{"compound": "Al₃Zr", "space_group": "I4/mmm, no. 139", "system": "N at an interstitial site, tetragonal D0₂₃ phase, Pearson symbol tI16", "method": "r2SCAN", "remark": "not checked against measurements", "formation energy relative to that of N's most stable site (extreme Al-rich limit, where a native defect costs no energy) [eV]": 0.81, "formation energy relative to that of N's most stable site (extreme Zr-rich limit, where a native defect costs no energy) [eV]": 0.00, "formation energy relative to that of N's most stable site (chemical potentials midway between their two extremes) [eV]": 0.00}